crystal  space group  theory  result
Rb2CrCl2F4  I4/mmm  r2SCAN+U  spin polarisation of a current along its best direction 0.0 %; largest altermagnetic splitting 0.00 eV; mean altermagnetic splitting 0.000 eV
CrTeO3  Pnma  r2SCAN+U  spin polarisation of a current along its best direction 0.0 %; largest altermagnetic splitting 0.00 eV; mean altermagnetic splitting 0.000 eV; lead of the best altermagnetic order over the best other -0.6 meV per magnetic atom
Ba3NiTa2O9  P-3m1  r2SCAN+U  spin polarisation of a current along its best direction 0.0 %; largest altermagnetic splitting 0.00 eV; mean altermagnetic splitting 0.000 eV
Ag2FeSiS4  Pc  r²SCAN  spin polarisation of a current along its best direction 0.0 %; largest altermagnetic splitting 0.00 eV; mean altermagnetic splitting 0.000 eV; lead of the best altermagnetic order over the best other -1.3 meV per magnetic atom